Calculated properties

Within HSE06 hybrid DFT, Ge2W (space group I4/mmm) (under biaxial strain of +1.2% in the (110) plane) is found to have a DOS within ~0.2 eV of E_F of 0.127 states/eV per atom, an E_strain of 6.513 meV/atom and an average in-plane stress (tensile positive) of 5.660 GPa.
Within DFT-LDA, As2AuPt (space group P-3m1) is found to have a frequency of the lowest Γ-point optical mode (negative values denote imaginary frequencies) of 40.11 cm⁻¹.
Ag3NbSe3Te (space group R3m) was studied in HSE06 hybrid DFT, where its average volume per atom equals 32 Å³/atom.
Within r2SCAN meta-GGA, CsH3Sr (space group Pm-3m) is found to have a hole conductivity effective mass (directional harmonic mean) of 0.924 mₑ.
Al5As2P2Sb (space group R3m) (using the Ga5P2As2Sb cell parameters) was studied in r2SCAN meta-GGA, where its average nearest-neighbor distance ⟨d_NN⟩ equals 2.421 Å and its mean bond length between the Al site and its 4 nearest neighbours equals 2.461 Å.
Within Stillinger-Weber (force field), Cd5HgS5Se (space group Cm) (remark: without LO-TO splitting) is found to have a maximum zone-center phonon frequency (no LO-TO splitting) of 375 cm⁻¹.
Within rVV10, ordered PtSe1.2Te0.8 (space group P-3m1) (uniaxial [1-100] strain of +0.75%) is found to have an average volume per atom of 24 Å³/atom.
Within HSE06 hybrid DFT, pyrochlore Ge2O7Sc2 is found to have a calculated direct gap E_g,dir of 5.714 eV.
Within MEAM (force field), CoFe6Ni (space group Cmmm) is found to have an average volume per atom of 12 Å³/atom.
Cd2NiReZn4 (space group P4/mmm) was studied in EV93, where its DOS within ~0.2 eV of E_F equals 0.399 states/eV per atom.
Within DFT (PBEsol), Cu3In2 (space group Fddd) is found to have a formation energy from the elements of 0.2 eV/atom.
ordered AlSb0.5P0.5 (space group I-42d) (under 1 GPa) was studied in HSE06 hybrid DFT, where its calculated direct gap E_g,dir equals 1.353 eV and its median optical transition energy equals 5.035 eV.
Within PBEsol+SOC, Co4GeMn2Si (space group P4/mmm) is found to have a DOS within ~0.2 eV of E_F of 0.305 states/eV per atom, a largest on-site spin moment of 3.043 Bohr magnetons and a highest atom-resolved orbital moment m_L in absolute value of 0.027 Bohr magnetons.
MnS2 (space group P63mc) (-3.6% biaxial strain in the (0001) plane, other dimensions held) was studied in optPBE-vdW, where its DOS within ~0.2 eV of E_F equals 0.446 states/eV per atom, its spin polarization near the Fermi level equals -17.78 %, its largest on-site spin moment equals 2.680 Bohr magnetons and its average in-plane stress (tensile positive) equals -4.219 GPa. When unstrained MnS2 (pyrite, Pa-3) is measured, the ordered moment is 5 μB (for Mn).
Ge6SSe3Te2 (space group P3m1) (under biaxial strain of +1% in the (0001) plane) was studied in r2SCAN meta-GGA, where its hole conductivity effective mass (directional harmonic mean) equals 0.385 mₑ, its E_strain equals 1.407 meV/atom and its average in-plane stress (tensile positive) equals 0.917 GPa.
Within DFT (PBEsol), AuPSr2 (space group R3m) is found to have a C33 of 52.44 GPa, a C44 of 17.80 GPa, a Poisson's ratio (Voigt–Reuss–Hill average) of 0.291, a longitudinal sound velocity v_l (polycrystalline) of 3.213 km/s, a transverse wave speed c_T in a polycrystalline solid of 1.745 km/s and a Debye characteristic temperature from elastic data of 185.6 K.